At the RPBE on r2SCAN geometries level, Mo substituted at the Ta position in non-crystalline Ru37Ta37N26 (average over sites) (remark: not checked against measurements; a learned potential made the glass; only 2 sites gave a value) shows an E_f of the substitutional defect relative to bulk Mo and bulk Ta of 1.12 eV.